First-principles data

Crystal & Symmetry & Method & Result \\
\hline
Rh$_6$ZnAs$_4$ & No. 187 & DFT-r2SCAN & Rh–As nearest-neighbor distance 2.37 Å; Rh–Zn nearest-neighbor distance 2.91 Å \\
CsTl$_2$Bi$_2$Cl$_9$ & No. 164 & r2SCAN+rVV10 & energy above the ground-state hull 44 meV per atom; cohesive energy (E$_{coh}$) 3.00 eV per atom; density ρ 4.80 g/cm^3; formation energy with SOC -1.316 eV per atom \\